With r²SCAN+rVV10, we obtain for Ta3S2 in I4/mmm a net moment of 0.00 μB/atom.
With r2SCAN, we obtain for Sc5InN5 in P4/mmm a net moment of 0.00 μB/atom.
Calculations on Y(BF4)3 in P3_121 with r2SCAN yield a net moment of 0.00 μB/atom.
Calculations on PdBi in Cmc2_1 with r2SCAN yield a net moment of 0.00 μB/atom.
With r2SCAN, we obtain for Ba2Ge4MoSi3O18 in Pm (remark: the magnetic order is undecided) a net moment of 0.07 μB/atom.
With r²SCAN+rVV10, we obtain for GeP2N4 in Pna21 a net moment of 0.00 μB/atom.
With r2SCAN, we obtain for Zr4Pb3CN in P6_3mc a net moment of 0.00 μB/atom.
Calculations on La4Te3 in I-43d with r²SCAN+rVV10 yield a net moment of 0.00 μB/atom.
Calculations on Li2CuAlP2 in P-4m2 with HSE06 yield a net moment of 0.00 μB/atom.
Calculations on Ti2Mo3 in R-3m with r2SCAN yield a net moment of 0.00 μB/atom.
With HSEsol, we obtain for InAl3N4 in Pmn21 a net moment of 0.00 μB/atom.
With r²SCAN+rVV10, we obtain for β-gold monoselenide in C2/m a net moment of 0.00 μB/atom.
With r2SCAN, we obtain for La12OCl34 in Pm a net moment of 0.00 μB/atom.
With r2SCAN, we obtain for Li4ZnN2 in R-3m a net moment of 0.00 μB/atom.
Calculations on Ba10RuO11 in Immm with r2SCAN yield a net moment of 0.00 μB/atom.
With r2SCAN, we obtain for 1T-Sc2CCl2 a net moment of 0.00 μB/atom.
With PBEsol, we obtain for zirconium silicate in Ia-3d a net moment of 0.00 μB/atom.
Calculations on CsZr21Bi14N14 in R-3 with r2SCAN yield a net moment of 0.00 μB/atom.
With r2SCAN, we obtain for Zr7SnO16 in P-1 a net moment of 0.00 μB/atom.
Calculations on TlAg12Ga5B6O24 in C2 with r²SCANh yield a net moment of 0.00 μB/atom.
Calculations on MgHfO3 in R-3 with HSE06+D3 yield a net moment of 0.00 μB/atom.
With r²SCAN+rVV10, we obtain for Cs2SnSe2S in C2/m a net moment of 0.00 μB/atom.
Calculations on SnSb2Te4 in R-3m with r²SCAN+rVV10 yield a net moment of 0.00 μB/atom.
Calculations on Ti17Ta3PtAu11C16 in Cm with r2SCAN yield a net moment of 0.00 μB/atom.
Calculations on RhPO4 in Pnma with r2SCAN yield a net moment of 0.00 μB/atom.
Calculations on Sc3HfC2 in P-3m1 with LDA (remark: the magnetic order is undecided) yield a net moment of 0.10 μB/atom.
Calculations on Ca2YTh3Sb6 in C2/m with r2SCAN yield a net moment of 0.00 μB/atom.
Calculations on NiAlGe in F-43m with PBEsol yield a net moment of 0.00 μB/atom.
With r2SCAN, we obtain for Sc2GaN in P6_3/mmc a net moment of 0.00 μB/atom.
With r2SCAN, we obtain for ordered Ge0.2Si0.8C in P2_1 a net moment of 0.00 μB/atom.
With r²SCAN+rVV10, we obtain for K2Ga7Sn in P-4m2 a net moment of 0.00 μB/atom.
With r²SCAN+rVV10, we obtain for Sn9Te10 in P4/mmm a net moment of 0.00 μB/atom.